DFT results

We ran HISS on the neutral tin vacancy (site 1 of 3) in La2AgAu3Sn4 (space group P-4m2) (supercell of 30 atoms) and found that its density of electronic states g(E) within roughly 0.4 eV on either side of the Fermi level is 0.293 states/eV per atom. When VH4O2I2 (space group C2/m) is calculated with MS-B86bl, the ΔH_f is -0.83 eV per atom. When the (100) surface of MgZn2Se3 (space group I-4m2) (8.1 Å slab) is calculated with r²SCAN, the E_vac − E_CBM is 3.50 eV. When the (11-20) surface of Ga3AlAs4 (space group P3m1) (6.0 Å slab) is calculated with PBE0@PBE, the ionization energy is 6.13 eV. We ran r²SCAN on Zr5Te3S (space group Cm) and found that its V/N is 24.1 Å³ per atom. When hafnium-site zirconium in SrHfIr2Al (space group I-4m2) (1-in-5 replacement) is calculated with GGA-PBEsol, the density of electronic states g(E) within roughly 0.4 eV on either side of the Fermi level is 0.505 states/eV per atom. When S substituting for P in CaFeIrP2 (space group I-4m2) (1 in 10) is calculated with PET-OMat-S (machine-learned potential), the substitution energy E_sub is 0.78 eV. We ran GGA-PBEsol on BaBi5 (space group Immm) (remark: doubtful: it relaxed to a cell whose proportions differ from the given one's by over 8%) and found that its V/N is 33.3 Å³ per atom. When the neutral manganese vacancy (next to 2 Co, 9 Ni and 1 Pt) in Mn3Co2Pt2Ni5 (space group Pm) (24-atom supercell, referenced to the pure elements) is calculated with GGA-PBEsol, the formation energy is 2.37 eV. We ran SG4 on BeZnS2 (space group Pna21) and found that its calculated largest eigenvalue gap in the neighborhood of the Fermi level is 3.437 eV and its calculated E_gap (HOMO-LUMO) is 3.437 eV. We ran HSE on cadmium-site indium (site 1 of 8) in Cd4S3Se (space group R3m) (1-in-24 replacement) and found that its calculated E_gap (HOMO-LUMO) is 0.000 eV. When titanium-site vanadium in TiTa2Nb5 (space group I4/mmm) (1-in-4 replacement) is calculated with HSE, the substitution energy E_sub is -0.06 eV. When Be substituting for Si in FeSi2 (space group P4/mmm) (1 in 16) is calculated with r²SCAN, the density of electronic states g(E) within roughly 0.4 eV on either side of the Fermi level is 0.228 states/eV per atom. When Sr4Mg2Bi3P (space group Cm) is calculated with PET-OMat-S (machine-learned potential), the V/N is 34.3 Å³ per atom. We ran PET-OMAD-S (machine-learned potential) on Au4Cu2Li2Zn (space group C2/m) and found that its V/N is 14.4 Å³ per atom. When the neutral silver vacancy in NbCo4Ag (space group F-43m) (24-atom supercell, referenced to the pure elements) is calculated with GGA-PBEsol, the formation energy is 1.87 eV. We ran GGA-PBEsol on oxygen-site phosphorus (site 1 of 4) in La3ScO6 (space group Cmc21) (1-in-24 replacement) and found that its calculated largest eigenvalue gap in the neighborhood of the Fermi level is 2.427 eV and its calculated E_gap (HOMO-LUMO) is 0.139 eV. When Nb5V3C3N5 (space group P3m1) is calculated with WC, the density of electronic states g(E) within roughly 0.4 eV on either side of the Fermi level is 0.520 states/eV per atom. We ran r²SCAN+rVV10 on platinum-site chromium (next to 6 Se) in Pt4S4Se3Te (space group P3m1) (1-in-12 replacement) and found that its substitution energy E_sub is -0.71 eV. We ran r²SCAN on oxygen-site nitrogen (next to 2 Ti) in Sr3NbTi2O9 (space group P-3m1) (1-in-27 replacement) and found that its substitution energy E_sub is 3.23 eV. When TiNiCu2 (space group P4/nmm) is calculated with GGA-PBEsol, the density of electronic states g(E) within roughly 0.2 eV on either side of the Fermi level is 0.483 states/eV per atom. When Co2Ni3 (space group C2/m) is calculated with r²SCAN, the mean separation ⟨d⟩ between cobalt and its 12 closest neighbors is 2.467 Å. We ran GGA-PBEsol on the (010) surface of SnGe2SeTe2 (space group Cm) (8.3 Å slab) and found that its ionization energy is 4.52 eV. We ran rev-vdW-DF2 on Ti2Pt3Zn2 (space group R-3m) and found that its density of electronic states g(E) within roughly 0.4 eV on either side of the Fermi level is 0.562 states/eV per atom.